beta-SiC, titanium on the carbon site, q = +1, S = 1/2, Ti displaced into an interstitial-vacancy-like configuration, without electron-phonon scattering; r2SCAN + T-matrix and Boltzmann transport (remark: this method missed its lab check on dopants that give free carriers; the defect's scattering is probably a little low; leaves out scattering by the defect's spin or reorientation; may not be converged in the phonon mesh); lattice thermal conductivity at 300 K (1e17 defects/cm³): 502 W/(m K); lattice thermal conductivity at 300 K (1e18 defects/cm³): 479 W/(m K); lattice thermal conductivity at 300 K (1e19 defects/cm³): 364 W/(m K); lattice thermal conductivity at 300 K (1e20 defects/cm³): 191 W/(m K)
zinc-blende InP (space group F-43m), W on In's site, neutral, 1 unpaired electron; r2SCAN + T-matrix and Boltzmann transport (remark: this method missed its lab check; leaves out scattering by the defect's spin or reorientation; sensitive to a small gap between the defect's levels); lattice thermal conductivity at 300 K (1e17 defects/cm³): 64.1 W/(m K); lattice thermal conductivity at 300 K (1e18 defects/cm³): 63.0 W/(m K); lattice thermal conductivity at 300 K (1e19 defects/cm³): 54.6 W/(m K); lattice thermal conductivity at 300 K (1e20 defects/cm³): 31.4 W/(m K); lattice thermal conductivity at 300 K (1e21 defects/cm³): 13.9 W/(m K)